adsorbed HCO on Co/Si-terminated CoSi<sub>2</sub>(110) | rev-vdW-DF2 | shortest C–Si bond length between adsorbate and surface 1.84 angstrom | shortest O–Si bond length between adsorbate and surface 1.78 angstrom | length of the C–H bond in the adsorbed state 1.10 angstrom | length of the C–O bond in the adsorbed state 1.31 angstrom
adsorbed CH<sub>3</sub>C(CH)OH on Ni/Si-terminated NiSi(111) | rev-vdW-DF2 | shortest C–Si bond length between adsorbate and surface 1.94 angstrom | length of the C–H bond in the adsorbed state 1.10 angstrom | max. C-C bond length (adsorbate) 1.54 angstrom | length of the C–O bond in the adsorbed state 1.48 angstrom | length of the O–H bond in the adsorbed state 0.98 angstrom